DFT results

Within r2SCAN+rVV10, the etch step (*O)3Zr(OH) + HF(g) + H2O(g) → (*O)3ZrF + H2O(g) + H2O(g) (HF replacing OH, with H2O as the proton's relay; Zr in place of the reacting Si atom) on single-silanol-terminated (101) surface of α-cristobalite SiO2 with a hydroxyl density of 4.9 nm⁻² (in-plane cell area of 1.63 nm²) (remark: this method missed its lab check on barriers; a barrierless path may exist; a higher saddle may lie on the way; the saddle covers only a later part of the step; the saddle may be that of another motion) is found to have an energy barrier measured from the path's initial state of 0.60 eV, a ΔETS vs. isolated reactants of -1.62 eV and an overall activation barrier including desorption (largest uphill energy difference from any state to a later one) of 1.71 eV.

Within r2SCAN + spin-orbit coupling, orthorhombic Pt2Al intermetallic (Pmma, No. 51) (r2SCAN-relaxed structure, b < c < a) is found to have a ρ₀λ product along a (constant mean free path approximation) of 59.5 ×10⁻¹⁶ Ω m², a resistivity–mean free path product for transport along b, constant-λ approximation of 48.0 ×10⁻¹⁶ Ω m², a ρ₀λ product along c (constant mean free path approximation) of 75.4 ×10⁻¹⁶ Ω m² and a resistivity times electron mean free path (same λ for all states, from the directional mean of the conductivity) of 59.0 ×10⁻¹⁶ Ω m².

Within RPBE//rev-vdW-DF2, dissociation of adsorbed AlClI2 into adsorbed AlI2 and an adsorbed Cl atom on Al-terminated γ-TiAl(110) is found to have an activation barrier relative to the adsorbed reactant of 0.15 eV and an energy of the activated complex relative to the reactant in the gas phase of -1.15 eV.

A Zn atom (with a share of the trapped electrons; neighbours O at 1.88, 2.14 and 2.14 Å; nearest metal In at 2.60 Å; 3.89 Å from the defect) at an O vacancy holding one H (charge -1; as H on metal; the missing O was bonded to 1 In and 2 Ga; nearest metals Ga at 1.6 Å, In at 2.3 Å, Ga at 2.6 Å, Zn at 3.5 Å and Ga at 3.5 Å) in InGaZnO4 (amorphous, low density, 5.53 g/cm³) was studied in r2SCAN (remark: not checked against measurements; a learned potential made the glass; metals trap two of the electrons, and in HSE06 such forms are almost never as stable as charge +1; includes a lasting rearrangement of the glass; without the cell's charged background, about 0.2 eV higher per unit of positive charge; with the core hole its sign may differ), where its initial-state zinc 1s core-electron binding energy minus its mean value in the film without defects equals 0.64 eV and its initial-state ΔBE(Zn 1s) vs. the same atom without the defect equals 0.57 eV.

the Ge–H oxidation reaction of GeH3-H with the HO2⁻ ion in aqueous solution (+3 explicit H2O, 1 M etchant, 1-step oxidation) was studied in ωB97M-V/C-PCM//B3LYP-D4 (remark: this method missed its lab check; probably too high, as this functional overestimates saddles with a long O-O bond; ωB97M-V's barriers for Ge and SiGe are far above those from measured etch rates), where its overall free-energy barrier ΔG‡ (25 °C, largest climb from the reactants or any earlier minimum) equals 146.9 kJ mol⁻¹ and its log10 of the Eyring rate constant per bond (s⁻¹) at 25 °C and 1 M etchant equals -12.9.

The coherent twin boundary with (111) as the twin plane in cubic Ru (Fm-3m, No. 225) (ε∥ = −2% (biaxial, in-plane, tension positive)) was studied in PBEsol on r2SCAN geometries (remark: not checked against measurements), where its planar fault energy equals -165 mJ/m².

the gas-phase reaction NH2I → NHI + H was studied in r2SCAN-D4//PBE0-D3(BJ) (remark: not checked against measurements), where its enthalpy of bond dissociation at 298 K equals 373.9 kJ mol⁻¹.

Within ωB97M-V//ωB97X-D3(BJ), the reaction IrO2Br2(g) → IrOBr2(g) + O(g) (remark: not checked against measurements) is found to have a ΔE_diss(0 K) of 3.01 eV.

Within transition-state theory on rev-vdW-DF2//r2SCAN+rVV10 (no better than guessing on published processes), the initial uptake of MoO2Cl2 with no inhibitor on bare NiAl(110) versus amorphous HfO2 with 6.7 OH per nm² (precursor at 10 Pa) (remark: this method missed its lab check on sticking probabilities; first steps on ideal surfaces, not a film's selectivity; one patch of a glass that a learned potential made; this approach missed its lab check on selectivity; uptake on NiAl(110) may be too high) is found to have a log10(rate on NiAl(110) / rate on HfO2) at 250 °C of 0.0.

Within ωB97M-V//ωB97X-D3(BJ), the gas-phase dissociation Rh(EtCp)⁻ → Rh⁻ + EtCp (remark: not checked against measurements; an atom's spin-orbit lowering may be too small) is found to have a ΔE of dissociation at 0 K of 2.74 eV.

Within transition-state theory on r2SCAN-D4//PBE0-D3(BJ), the gas-phase reaction GaH2(iBu) → GaH + isobutane (remark: not checked against measurements) is found to have a log10 k∞ (s⁻¹) at 200 °C of -13.2, a log10 k∞ (s⁻¹) at 300 °C of -8.5 and a log10 k∞ (s⁻¹) at 400 °C of -5.2.

Within RPBE//r2SCAN+rVV10, initially bare diamond(100), with symmetric dimers (2×1), after adsorbing 15.8 H per nm² (1.01 nm² cell) (remark: r2SCAN+rVV10 missed its lab check on level shifts; r2SCAN+rVV10's magnetism here may be an artefact) is found to have a vacuum potential energy step change from the unmodified surface, relative to the deep-slab potential of -2.60 eV.

wurtzite GaN carrying Zn on the cation sublattice at 8.33% site occupancy and O on the anion sublattice at 8.33% site occupancy (σ = 0, Ga44Zn4N44O4 SQS (one configuration), homogeneous P reversal, wurtzite → h-BN-like → inverted wurtzite) was studied in r2SCAN+rVV10, where its saddle-point volume per cation site equals 22.27 Å³, its c/a ratio in the transition-state geometry equals 1.421 and its theoretical band gap (at the transition state) equals 1.80 eV.

One Sc atom replacing one Si atom at the (0001)-plane stacking fault SF(4,1) in hexagonal SiC (P6_3mc, No. 186) (4H polytype, Zhdanov notation read towards the Si face, charge state -1, referenced to its bulk cubic site on the lower-energy side of the polar fault) was studied in HSE06 on r2SCAN geometries (VASP) (remark: not checked against measurements; uncertain by about 0.005 eV from the potential step across the fault), where its relative energy of the site with local cubic stacking 0.3 Å from the fault midplane on the cation-face side equals 0.213 eV, its relative energy of the site in a cubic-stacked layer 2.2 Å from the fault centre towards the anion-terminated face equals 0.302 eV and its relative energy of the site in a cubic-stacked layer 4.7 Å from the fault centre towards the anion-terminated face equals 0.091 eV.

Within r2SCAN+rVV10, a shorted metal-ferroelectric-metal structure of Pca2_1 Hf0.5Zr0.5O2(001) with W(110) as top and bottom electrodes (8 cation planes thick, ordered alloy, bcc W strained to fit the film, abrupt single-domain model, polarization counted from cubic fluorite, with Ta in place of all the outermost cations and 1/2 O added for each outermost cation at its top interface, polarized away from the top interface, planes counted from the interface that the polarization points away from) (remark: not checked against measurements) is found to have a local cation–anion polar displacement normal to the interface at cation plane 7 of 0.30 Å.

Within r2SCAN, Pca2₁ HfO2 with In on 3.12% and Nb on 3.12% of the cation sites (stress-free, single Hf30InNbO64 special quasirandom structure, collective polarization reversal through the nonpolar tetragonal intermediate) (remark: not checked against measurements) is found to have a polarization reversal barrier of 78.1 meV per formula unit, an energy of the switched state relative to the initial state, with the dopant sites unchanged of -0.8 meV per formula unit and a Psp (half the switching charge along c) of 51.9 μC/cm².